Li2MgCoF6 in R3, Pb substituting for Li (6-fold site), 1 in 8
functional: PBEsol
net spin moment of the cell: 11 μB
largest spin moment on one atom: 2.449 μB

tetragonal FeIrRhPd in P4mm, neutral Fe vacancy (VFe), 32-atom cell, from the pure elements
functional: mBEEF
remark: doubtful: it includes the strain energy of another functional's geometry
formation energy: 1.99 eV

monoclinic ScFe6Ga6 in C2/m, Si incorporated on the Ga sublattice (SiGa) (site 2 of 3), 1 in 12
functional: r²SCAN+rVV10
remark: doubtful: it includes the strain energy of another functional's geometry
substitution energy: -0.09 eV

triclinic SnGe3Si in P1, neutral antisite Sn on the Ge sublattice (SnGe) (next to 1 Si and 3 Sn), 30-atom cell, from the pure elements
functional: PET-OMat-S (machine-learned potential)
formation energy: 0.51 eV

NbW3S3Se5 in Pm, neutral Nb interstitial, 24-atom cell
functional: GFN1-xTB (tight binding)
remark: doubtful: the cells may differ in a second way, such as a distortion that only some of them made, so their differences needn't come from the stated change
density of states within about 0.4 eV of the Fermi level: 0.517 states/eV per atom

Pb2Sn2S3Se in P4mm, (110) surface, 8.8 Å film
functional: HISS+SOC
calculated smallest direct gap: 0.990 eV

orthorhombic Zn6Te5Se in I222
functional: r²SCAN
volume: 25.0 Å³ per atom

tetragonal Y5RuAg4 in P4/mmm, (110)-oriented surface, 9.9 Å film
functional: PBEsol
density of states within about 0.2 eV of the Fermi level: 0.854 states/eV per atom